Task: estimate the DFT-r2SCAN result for TlLuF6 (R-3).
Answer: crystal density 6.03 g/cc, energy relative to competing phases 67 meV per atom and atomisation energy per atom 4.59 eV/atom

Q: What does DFT-PBEsol give for GaAl7 (P4/mmm)?
A: The thermal pressure coefficient at 300 K (PBEsol) is 5.12 MPa/K.

Q: What does r2SCAN+D4 give for BMoTe3 (P-3m1, no. 164) (remark: or more)?
A: The electron effective mass in the heaviest direction is 50 m_0.

Task: estimate the DFT-r2SCAN result for C4HgN4Se4Zn (I-4, no. 82).
Answer: ε_∞ (r2SCAN) 3.62

Q: What does DFT-r2SCAN give for H6LiRuY (F-43m, no. 216)?
A: The static dielectric constant ε_0 is 13.5.

Q: What does DFT-r2SCAN give for B2CNp (R-3m, no. 166)?
A: The formation energy from the elements is -0.51 eV/atom.

Task: estimate the DFT-r2SCAN result for GeSb4SiZn2 (I-4, no. 82).
Answer: ε_∞ (r2SCAN) 16.03

Task: estimate the r2SCAN+rVV10 result for rock-salt magnesium monosulfide.
Answer: maximum eigenvalue of the hole effective-mass tensor 1.00 m_0, vertical energy spacing from the valence band edge to the next band below 0.00 eV, minimum interband spacing to the next-higher band over near-edge electron states 1.34 eV and minimum splitting between the top two valence bands near the VBM 0.00 eV

Q: What does DFT-PBEsol give for Zr(SO4)(SeO3) (P3)?
A: The calculated smallest direct band-gap energy E_g,dir is 4.36 eV.

Q: What does DFT-r2SCAN give for zinc platinocyanide (ZnPt(CN)4) (Pccm, no. 49)?
A: The static dielectric constant ε_0 is 3.5.

Q: What does DFT-r2SCAN give for CaTl2Pb (P4/mmm)?
A: The formation energy from the elements is -0.32 eV/atom.

Q: What does DFT-r2SCAN give for MoO8V2 (Pmn21, no. 31)?
A: The formation energy from the elements is -2.28 eV/atom.